We ran RPA@r2SCAN on V2Cr2Mo (Amm2) and found that its energy relative to the composition-weighted average of V₂Cr₃ and V₂Mo₃ in their I4/mmm forms is 11.42 meV atom⁻¹.